Simulation summary

[LDA] B2 PdCu [Pm-3m], +1.5% biaxial strain in the (110) plane: ⟨v_F⟩ = 3.747 10⁵ m/s
[r2SCAN] D022 vanadium trialuminide, ε_[110] = -2.4%, uniaxial: ⟨v_F⟩ = 2.282 10⁵ m/s, total energy per atom referenced to zero strain = 8.717 meV/atom, tension-positive uniaxial stress = -8.330 GPa